With rev-vdW-DF2, we obtain for an ordered monolayer of the thiol C10H5F17S (R-SH → RS* + H*, R = 1H,1H,2H,2H-perfluorodecyl, H* on a surface anion) on adsorbate-free β-phase Ga2O3(010) (2.91 molecules per nm², 2 per cell) (remark: not checked against measurements; the uncoated surface has a lower, rebuilt form) a reaction energy per molecule (from the uncoated surface and the gas, negative if favourable) of -2.98 eV and a reaction energy per area (from the uncoated surface and the gas, negative if favourable) of -8.7 eV/nm².

With BEEF-vdW on rev-vdW-DF2 geometries, we obtain for an ordered monolayer of the phosphonic acid C6H2F5O3P (R-PO(OH)2 → RPO3H* + ½ H2, R = pentafluorophenyl) on bare RuAl(110) (3.99 molecules per nm², 2 per cell) (remark: not checked against measurements; r2SCAN+rVV10's magnetism here may be an artefact) a reaction energy per molecule (from the uncoated surface and the gas, negative if favourable) of -1.94 eV and a work function of the uncoated surface of 4.91 eV.

Calculations on an ordered monolayer of the phosphonic acid C10H6F17O3P (R-PO(OH)2 → RPO3* + H2, R = 1H,1H,2H,2H-perfluorodecyl) on adsorbate-free Ta(110) surface (3.72 molecules per nm², 2 per cell) with optB88-vdW on rev-vdW-DF2 geometries (remark: not checked against measurements) yield a reaction energy per molecule (from the uncoated surface and the gas, negative if favourable) of -5.22 eV.

Calculations on an ordered monolayer of the phosphonic acid C10H6F17O3P (R-PO(OH)2 → RPO3H* + H*, R = 1H,1H,2H,2H-perfluorodecyl, H* on a surface anion) on clean rutile TiO2(110) (2.09 molecules per nm², 2 per cell) with r²SCAN+rVV10 on rev-vdW-DF2 geometries (remark: not checked against measurements; sensitive to the slab's thickness) yield a reaction energy per molecule (from the uncoated surface and the gas, negative if favourable) of -3.75 eV.

With optB88-vdW on rev-vdW-DF2 geometries, we obtain for an ordered monolayer of the carboxylic acid C9H18O2 (R-COOH → RCOO* + ½ H2, R = octyl) on bare Ni(111) (4.81 molecules per nm², 1 per cell) (remark: not checked against measurements) a reaction energy per molecule (from the uncoated surface and the gas, negative if favourable) of -1.87 eV.

Calculations on an ordered monolayer of the phosphonic acid C11H25O4P (R-PO(OH)2 → RPO3H* + H*, R = 11-hydroxyundecyl, H* on a surface anion) on bare wurtzite ZnO(10-10) (3.98 molecules per nm², 2 per cell) with optB88-vdW on rev-vdW-DF2 geometries (remark: not checked against measurements; a proton has passed between the heads, so the equation gives their average form) yield a reaction energy per molecule (from the uncoated surface and the gas, negative if favourable) of -4.32 eV.

With optB88-vdW on rev-vdW-DF2 geometries, we obtain for an ordered monolayer of the carboxylic acid C13H26O2 (R-COOH → RCOO* + H*, R = dodecyl, H* on a surface anion) on bare AlN(10-10) (3.24 molecules per nm², 1 per cell) (remark: not checked against measurements) a reaction energy per molecule (from the uncoated surface and the gas, negative if favourable) of -5.94 eV.

With r²SCAN+rVV10 on rev-vdW-DF2 geometries, we obtain for an ordered monolayer of the carboxylic acid C11H5F17O2 (R-COOH → RCOO* + ½ H2, R = 1H,1H,2H,2H-perfluorodecyl) on adsorbate-free Pt(111) surface (3 molecules per nm², 1 per cell) (remark: not checked against measurements) a reaction energy per molecule (from the uncoated surface and the gas, negative if favourable) of -1.32 eV and a work function of the uncoated surface of 5.84 eV.